Simulation summary

r2SCAN predicts that MgAg2Ga2 (space group I4/mmm) has an average Bader volume per Mg atom of 7.6 Å^3, an average Bader volume per Ag atom of 25.9 Å^3 and an average Bader volume per Ga atom of 16.9 Å^3.